Within LDA, a 2D form of trigonal SnGe2S3Se3 (P31m) (3 layers) (remark: doubtful: the smearing may have much effect on the result) is found to have an electron affinity of 5.7 eV.